At the r2SCAN-D4//PBE0-D3(BJ) level, gaseous TaI3 shows an energy of the broken-symmetry singlet relative to the triplet of 11.2 kJ/mol.
At the ωB97M(2)//PBE0-D3(BJ) level, gaseous MoCl4(thf)2 (thf: tetrahydrofuran) shows an energy of the broken-symmetry singlet relative to the triplet of 25.9 kJ/mol.